{"compound": "GaZn3Ca2Ge4", "space_group": "No. 21", "system": "substitutional Si impurity at the Ge site (site 1 of 3), 1 in 12", "method": "DFT-r2SCAN", "cell parameter a [Å]": 6.135, "b-axis lattice constant [Å]": 6.133, "c-axis lattice parameter [Å]": 10.37, "avg. dopant–NN distance (4 neighbors) [Å]": 2.505, "volume change per atom [%]": -0.559}
{"compound": "Ga4InBAs6", "space_group": "No. 115", "method": "DFT-HSE06", "computed widest band gap in the vicinity of the Fermi level [eV]": 0.974, "computed gap between the highest occupied and lowest unoccupied levels [eV]": 0.974}
{"compound": "Cu6NiCo", "space_group": "No. 156", "method": "DFT-PBEsol", "magnetic moment per atom [μB per atom]": 0.2}
{"compound": "Rh2FeTi3", "space_group": "No. 123", "system": "(101) slab, 8.4 Å film", "method": "DFT-r2SCAN", "surface formation energy [J/m²]": 2.5}
{"compound": "CaAlSiN3", "space_group": "P21", "system": "(100) surface, 9.8 Å film", "method": "r2SCAN+D3(BJ)", "E_vac − E_VBM [eV]": 3.8}
{"compound": "CrLaF6", "space_group": "No. 225", "system": "substitutional Cl impurity at the F site, 1 in 24", "method": "DFT-PBEsol", "net μ_spin per cell [μ_B]": 12, "largest local spin magnetic moment μ_spin [μ_B]": 2.484}
{"compound": "Pt3CoSc2Si4", "space_group": "No. 115", "system": "substitutional As impurity at the Si site (site 3 of 3), 1 in 16", "method": "DFT-r2SCAN", "electronic DOS in a window of about ±0.4 eV centered on the Fermi energy [states/eV per atom]": 0.440}
{"compound": "Ga3Al5P5Sb3", "space_group": "Pmm2", "system": "Si substituting for Al (site 2 of 5), 1 in 10", "method": "DFT-PBEsol", "remark": "doubtful", "energy of substitution [eV]": 1.2}